Calculated properties

| Compound | System | Functional | Remark | Result |
|---|---|---|---|---|
| amorphous In-Zn oxide (In:Zn = 5:1) | In atom (bonded to 5 O; 3.98 Å from the defect) at an O vacancy holding one H (charge -1; as H on metal; the missing O was bonded to 3 In; nearest metals In at 1.7 Å, In at 2.0 Å, In at 2.3 Å, In at 2.9 Å and Zn at 3.4 Å) | r²SCAN | such values missed their lab check, which had only other elements; a learned potential made the glass; the structure isn't a minimum in HSE06; it may ionize in a larger cell; metals trap two of the electrons, and in HSE06 such forms are almost never as stable as charge +1 | quadrupole coupling C_Q of ¹¹⁵In -132 MHz; field-gradient asymmetry η 0.72 |
| amorphous In-Zn-O with In:Zn = 2:1 | In atom (with a share of the trapped electrons; neighbours O at 2.17, 2.22, 2.22, 2.25 and 2.64 Å; nearest metal In at 2.83 Å; 5.46 Å from the defect) at interstitial H (charge -1; as a hydroxyl; nearest metals Zn at 2.4 Å, In at 2.6 Å, In at 2.7 Å, Zn at 2.8 Å and In at 2.9 Å) | LAK on r2SCAN geometries | such values missed their lab check, which had only other elements; a learned potential made the glass; it may ionize in a larger cell; metals trap two of the electrons, and in HSE06 such forms are almost never as stable as charge +1; includes a lasting rearrangement of the glass | quadrupole coupling C_Q of ¹¹⁵In 204 MHz; field-gradient asymmetry η 0.89 |
| amorphous In-Ga-Zn-O (In:Ga:Zn = 3:2:1) | In atom (bonded to 6 O at 2.10 to 2.43 Å), defect-free, quenched sample 6 | r²SCAN | such values missed their lab check, which had only other elements; a learned potential made the glass; the sign means little, as η is near 1 | quadrupole coupling C_Q of ¹¹⁵In 226 MHz; field-gradient asymmetry η 0.90 |
| amorphous In-Ga-Zn-O (In:Ga:Zn = 3:1:1) | In atom (bonded to 6 O; to 5 O without the defect; 2.80 Å from the defect) at interstitial H (charge -1; as a hydroxyl; nearest metals Ga at 2.5 Å, In at 2.6 Å, In at 2.7 Å, Zn at 2.8 Å and In at 2.8 Å) | r²SCAN | such values missed their lab check, which had only other elements; a learned potential made the glass; it may ionize in a larger cell; metals trap two of the electrons, and in HSE06 such forms are almost never as stable as charge +1; the sign means little, as η is near 1 | quadrupole coupling C_Q of ¹¹⁵In -208 MHz; field-gradient asymmetry η 0.99 |
| amorphous In-Ga-Zn oxide (In:Ga:Zn = 4:1:1) | In atom (bonded to 5 O at 2.12 to 2.22 Å), defect-free, quenched sample 7 | r²SCAN | such values missed their lab check, which had only other elements; a learned potential made the glass | quadrupole coupling C_Q of ¹¹⁵In 121 MHz; field-gradient asymmetry η 0.73 |
| amorphous In-Ga-Zn oxide (In:Ga:Zn = 10:1:1) | In atom (bonded to 5 O at 2.09 to 2.30 Å), defect-free, quenched sample 6 | r²SCAN | such values missed their lab check, which had only other elements; a learned potential made the glass | quadrupole coupling C_Q of ¹¹⁵In -251 MHz; field-gradient asymmetry η 0.34 |
| amorphous In-Ga-O with In:Ga = 3:1 | In atom (bonded to 5 O; to 6 O without the defect; 2.61 Å from the defect) at an O vacancy (charge +2; the missing O was bonded to 2 In and 2 Ga; nearest metals Ga at 2.3 Å, In at 2.3 Å, Ga at 2.4 Å, In at 2.6 Å and Ga at 3.4 Å) | LAK on r2SCAN geometries | such values missed their lab check, which had only other elements; a learned potential made the glass; includes a lasting rearrangement of the glass | quadrupole coupling C_Q of ¹¹⁵In -234 MHz |